{"compound": "CsGeCl3", "space_group": "Pm", "method": "HSEsol", "net magnetic moment [μB/atom]": 0.00}
{"compound": "perovskite NaVF₃", "method": "r2SCAN+rVV10", "net magnetic moment [μB/atom]": 0.00}
{"compound": "LiSbF6", "space_group": "R-3", "method": "DFT (PBE)", "net magnetic moment [μB/atom]": 0.00}
{"compound": "Hf₂PS₂", "space_group": "P6₃/mmc", "method": "r2SCAN+rVV10", "net magnetic moment [μB/atom]": 0.00}
{"compound": "Cs₂ScTlH₆", "space_group": "Fm3̄m", "method": "r2SCAN meta-GGA", "net magnetic moment [μB/atom]": 0.00}
{"compound": "ThNCl", "space_group": "P4/nmm", "method": "r2SCAN+rVV10", "net magnetic moment [μB/atom]": 0.00}
{"compound": "FeCrF₆", "space_group": "Fm3̄m", "method": "r2SCAN+U", "net magnetic moment [μB/atom]": 0.00}
{"compound": "BaSrZrO₄", "space_group": "Aem2", "method": "r2SCAN meta-GGA", "net magnetic moment [μB/atom]": 0.00}